At the rev-vdW-DF2 level, adsorbed SiHCl2 on the silicon-terminated (10-12) surface of TaSi2 already bearing 3.9 N(CH3)2 per square nanometer (1.53 nm² surface supercell) (remark: the layer rearranges into a higher form than its reference, and a lower one may exist) shows a minimum adsorbate–surface Si–Ta distance of 2.62 Å, a shortest Si-Si bond length at the adsorbate/surface interface of 2.89 Å, a maximum Cl-Si bond length within the adsorbate of 2.17 Å and a length of the Si–H bond in the adsorbed state of 1.50 Å.